Computed values

At the r2SCAN+rVV10 level, the reaction Hf(NMe2)4 → Hf(NMe2)3* + NMe2* (Hf(NMe2)4 = tetrakis(dimethylamido)hafnium) at a full inhibitor layer of butanal (bound by butanal → C4H7O* + ½ H2; 4.0 per nm²), less one molecule per cell, on clean (110) surface of tungsten (1.48 nm² cell) shows a Bader charge of the reacting W atom at the transition state of 0.39 e, a Bader charge of the reacting Hf atom at the transition state of 2.44 e and a Bader charge of the reacting N atom at the transition state of -1.17 e.